Crystal & Symmetry & System & Theory & Remark & Result & experiment \\
\hline
scandium aluminate & R3c & - & PBE & - & elastic Debye temperature 763.7 K & - \\
Hf4CN3 & C2/m & - & SevenNet-0 (machine-learned potential) & - & lowest optical phonon at the zone centre (negative if imaginary) 89.88 cm⁻¹ & - \\
GaSb & Pa-3 & - & vdW-DF-cx & doubtful: it includes the strain energy of another functional's geometry & formation energy -0.03 eV per atom & GaSb (F-43m): formation enthalpy = -41.84 kJ/mol (298 K) \\
yttrium monobromide & P$\bar{3}$m1 & free-standing 2D crystal, 2 layers thick & r2SCAN+D3(BJ) & - & cleavage energy 0.24 J/m² & - \\
WMoS3Se & Cm & - & PBE & - & hole mass (harmonic mean over directions) 0.760 m_e & - \\
Zr$_{2}$Sn$_{2}$S$_{5}$Se$_{3}$ & Cm & neutral Se on the Sn site (Se$_{\mathrm{Sn}}$) (next to 5 S and 1 Se), 24 atoms per supercell, pure elements as reference & LDA & - & formation energy 1.79 eV & - \\
CaMgRb2F6 & Fm-3m & - & PET-MAD-S 1.6+D3(BJ) (machine-learned potential) & - & volume 15.1 Å³ per atom & - \\
face-centered cubic ruthenium & - & - & PBEsol & - & density of states within about 0.4 eV of the Fermi level 1.011 states/eV per atom & - \\
(11$\bar{2}$0)-oriented Ru$_{2}$Ni surface & P$\bar{3}$m1 & slab thickness = 6.6 Å & PBE & - & work function 4.47 eV & - \\
(001)-oriented cadmium chloride surface & Pnnm & slab thickness = 7.8 Å & LDA & - & ionization energy 7.90 eV & - \\
Al$_{6}$Sb$_{5}$P & Cm & - & HSE03 & - & computed band gap 1.49 eV & - \\
Bi4Sb3AsSe6Te6 & Pm & - & PET-OMat-S+D3(BJ) (machine-learned potential) & - & volume 29.5 Å³ per atom & - \\